At the SCAN+rVV10 level, EuLiP in P63/mmc, #194 shows a magnetic moment per atom of 2.33 μB per atom.
At the rev-vdW-DF2 level, PF3 in Ama2 shows a median optical excitation energy of 10.86 eV.
According to HSE06 hybrid DFT, Pd2AlSn in P21/c, #14 has a ΔH_f of -0.80 eV atom⁻¹.
At the r²SCAN+rVV10 level, WInOBr4 in C2/m, #12 (under biaxial strain of -4.5% in the (100) plane, other dimensions fixed) shows a near-Fermi-level density of states (DOS, window half-width ≈ 0.2 eV) of 0.752 states/eV per atom.